Compound; Symmetry; Case; Method; Ionization potential [eV]
tin zirconium sulfide SnZrS3; Pnma; (010) surface, 7.4-Å-thick slab; DFT-r2SCAN; 6.22
(110)-oriented tantalum mononitride surface; I41md; 17.4-Å-thick slab; DFT-HSE06; 3.10
potassium gold chloride K5AuCl4; C2/m; (110) surface, 12.6-Å-thick slab; DFT-r2SCAN; 5.24
(110)-oriented Rb2PdF3Cl surface; Amm2; 3.5-Å-thick slab; DFT-PBEsol; 5.04